amorphous SiO2 surface bearing 4.1 OH groups per nm², reaction O-[C10H23Si]* + MoO2Cl2 → O-MoOCl2(O[C10H23Si])* at a full inhibitor layer of (dimethylamino)dimethyl(octyl)silane (bound by SiMe2(nOct)(NMe2) + H* → SiC10H23* + C2H7N; 2.8 per nm²), in-plane cell area 1.45 nm², pressure of the gas 10 Pa by transition-state theory on rev-vdW-DF2//r²SCAN+rVV10 (remark: not checked against measurements; an unconfirmed saddle; one patch of a glass that a learned potential made; the product can fall back, so it assumes a further step that takes 1 s; the slab has a lower form; with estimated vibrations) -> lg(r_net / s⁻¹) per site, competing pathways excluded, T = 250 °C -16.6, lg(r_net / s⁻¹) per site, competing pathways excluded, T = 400 °C -14.5, lg(r_net / s⁻¹) per site, competing pathways excluded, T = 550 °C -14.3
bare TiN(100) slab, reaction [C6H6N]* + Ru(cymene)(chd) → [C6H6N]Ru(cymene)* + chd (Ru(cymene)(chd) = (1,3-cyclohexadiene)(p-cymene)ruthenium) at a full inhibitor layer of aniline (bound by aniline → C6H6N* + ½ H2; 4.5 per nm²), less one molecule per cell,, in-plane cell area 1.78 nm², pressure of the gas 10 Pa by transition-state theory on optB88-vdW//r²SCAN+rVV10 (remark: not checked against measurements; a spectator ligand has slipped on or left its metal; an unconfirmed saddle; its electronic state is in doubt; with estimated vibrations) -> lg(r_net / s⁻¹) per site, competing pathways excluded, T = 150 °C -20.5, lg(r_net / s⁻¹) per site, competing pathways excluded, T = 250 °C -17.0, lg(r_net / s⁻¹) per site, competing pathways excluded, T = 350 °C -14.6
amorphous HfO2 with 6.7 OH per nm², reaction O-[C4H12NSi]* + MoCl5 → O-MoCl4* + [C4H12NSi]Cl at a full inhibitor layer of bis(dimethylamino)dimethylsilane (bound by SiMe2(NMe2)2 + H* → SiC4H12N* + C2H7N; 1.7 per nm²), less one molecule per cell,, 1.19 nm² cell, gas at 10 Pa by transition-state theory on rev-vdW-DF2//r²SCAN+rVV10 (remark: not checked against measurements; its electronic state is in doubt; one patch of a glass that a learned potential made; with estimated vibrations) -> lg(r_net / s⁻¹) per site, competing pathways excluded, T = 250 °C -3.0, lg(r_net / s⁻¹) per site, competing pathways excluded, T = 400 °C -2.7, lg(r_net / s⁻¹) per site, competing pathways excluded, T = 550 °C -2.6
wurtzite CoO(0001) with 5.7 bridging OH per nm² (a model of cobalt's native oxide), reaction C2H5O* → C2H4 + OH* at a full inhibitor layer of ethanol (bound by EtOH + OH* → C2H5O* + H2O; 5.7 per nm²), 1.40 nm² cell by transition-state theory on HSE06-D3(BJ)//r²SCAN+rVV10 (remark: r2SCAN+rVV10 missed its lab check on layers' densities and losses; the initial surface has a lower form; the loss may only thin the layer; the reference surface relaxed to a lower form; with estimated vibrations) -> lg(r_net / s⁻¹) per site, competing pathways excluded, T = 150 °C -9.5, lg(r_net / s⁻¹) per site, competing pathways excluded, T = 250 °C -5.1, lg(r_net / s⁻¹) per site, competing pathways excluded, T = 350 °C -2.1, lg(r_net / s⁻¹) per site, competing pathways excluded, T = 450 °C 0.1
clean W(110) surface, reaction MoCl5 → MoCl4* + Cl* at a full inhibitor layer of acetone (bound by acetone → C3H5O* + ½ H2; 4.7 per nm²), less one molecule per cell,, in-plane cell area 1.48 nm², pressure of the gas 10 Pa by transition-state theory on rev-vdW-DF2//r²SCAN+rVV10 (remark: not checked against measurements; the inhibitors move aside, over an unknown barrier; the product can fall back, so it assumes a further step that takes 1 s; with estimated vibrations) -> lg(r_net / s⁻¹) per site, competing pathways excluded, T = 250 °C -3.2, lg(r_net / s⁻¹) per site, competing pathways excluded, T = 400 °C -2.3, lg(r_net / s⁻¹) per site, competing pathways excluded, T = 550 °C -1.8
clean Cu(111) surface, reaction Ru(EtCp)(dmpd) → Ru(dmpd)* + EtCp* (Ru(EtCp)(dmpd) = (2,4-dimethylpentadienyl)(ethylcyclopentadienyl)ruthenium) at a full inhibitor layer of butanethiol (bound by BuSH → C4H9S* + ½ H2; 6.1 per nm²), less one molecule per cell,, in-plane cell area 1.48 nm², pressure of the gas 10 Pa by transition-state theory on rev-vdW-DF2//r²SCAN+rVV10 (remark: not checked against measurements; a surface atom is drawn up, over an unknown barrier; from a constrained structure, not a true saddle; its electronic state is in doubt; the final products' energy is unknown; with estimated vibrations) -> lg(r_net / s⁻¹) per site, competing pathways excluded, T = 150 °C -46.5, lg(r_net / s⁻¹) per site, competing pathways excluded, T = 250 °C -37.9, lg(r_net / s⁻¹) per site, competing pathways excluded, T = 350 °C -32.0
clean Ru(0001) surface, reaction HfCl4 → HfCl3* + Cl* at a full inhibitor layer of imidazole (bound by imidazole → C3H3N2* + ½ H2; 4.4 per nm²), in-plane cell area 1.57 nm², pressure of the gas 10 Pa by transition-state theory on r²SCAN+rVV10 (remark: not checked against measurements; the inhibitors move aside, over an unknown barrier; the product can fall back, so it assumes a further step that takes 1 s; with estimated vibrations) -> lg(r_net / s⁻¹) per site, competing pathways excluded, T = 150 °C -6.5, lg(r_net / s⁻¹) per site, competing pathways excluded, T = 250 °C -5.3, lg(r_net / s⁻¹) per site, competing pathways excluded, T = 350 °C -5.2